PET-OMat-S (machine-learned potential) gives Hf2Ti3N5 in R-3m (+2.4% uniaxial strain along [0001], other dimensions held) an energy relative to the unstrained cell of 7.877 meV/atom and a uniaxial stress, positive in tension of 9.843 GPa.
LDA predicts that hexagonal ordered Sc0.5Al0.5N in P-6m2 (+3% shear strain between [1-100] and [0001]) has an energy relative to the unstrained cell of 5.043 meV/atom and a shear stress of 4.729 GPa.
PBEsol gives trigonal Al6N5P in P3m1 (+2% biaxial strain in the (0001) plane) (remark: doubtful) an energy relative to the unstrained cell of 8.815 meV/atom.
PET-OMat-S (machine-learned potential) gives cubic NiPdRh4S8 in F-43m (-1.2% biaxial strain in the (001) plane) an energy relative to the unstrained cell of 2.021 meV/atom and a mean in-plane stress, positive in tension of -1.702 GPa.
PBEsol predicts that baddeleyite (ZrO2) (-1.2% uniaxial strain along [100]) has an energy relative to the unstrained cell of 1.115 meV/atom and a uniaxial stress, positive in tension of -2.306 GPa.
PET-MAD-S 1.6 (machine-learned potential) predicts that orthorhombic CsAuCuCl3 in Ama2 (+1.6% uniaxial strain along [100]) has an energy relative to the unstrained cell of 0.605 meV/atom and a uniaxial stress, positive in tension of 0.410 GPa.
PET-OMAD-S+D3(BJ) (machine-learned potential) predicts that monoclinic ordered Ge1.5Si1.5N4 in Pm (-1.5% uniaxial strain along [100]) has an energy relative to the unstrained cell of 1.842 meV/atom and a uniaxial stress, positive in tension of -3.426 GPa.
GFN1-xTB (tight binding) gives monoclinic ordered In0.25Ga0.25Al0.5P in Cm (-1.5% biaxial strain in the (001) plane) an energy relative to the unstrained cell of 3.763 meV/atom and a mean in-plane stress, positive in tension of -1.797 GPa.
PBE gives cubic PbCl2 in Fm-3m (-3% uniaxial strain along [110]) an energy relative to the unstrained cell of 2.004 meV/atom and a uniaxial stress, positive in tension of -0.687 GPa.
GFN1-xTB (tight binding) gives trigonal Ga3PAs2 in P3m1 (+0.75% biaxial strain in the (0001) plane) an energy relative to the unstrained cell of 1.026 meV/atom and a mean in-plane stress, positive in tension of 0.931 GPa.
MACE-MPA-0 (machine-learned potential) gives orthorhombic VTiSi2 in Cmmm (+1.5% uniaxial strain along [001]) an energy relative to the unstrained cell of 1.386 meV/atom and a uniaxial stress, positive in tension of 2.103 GPa.
EAM (force field) gives trigonal CoPdCu in P-3m1 (+0.75% biaxial strain in the (0001) plane) an energy relative to the unstrained cell of 1.198 meV/atom and a mean in-plane stress, positive in tension of 1.961 GPa.